Simulation summary

DFT (LDA) run on Mg15Sc intermetallic (P-6m2), neutral interstitial H atom, 48-site supercell, μ_Sc at the Sc-rich limit (remark: doubtful: it includes the strain energy of another functional's geometry) finished: formation enthalpy = -0.52 eV